HSE06+MBD-FI (on r²SCAN+rVV10's structures) gives Sb(BF₄)F₄ (Cmcm) (scheme: MBD-FI, parts: molecules) a lattice energy in HSE06+MBD-FI of 30.5 kJ/mol.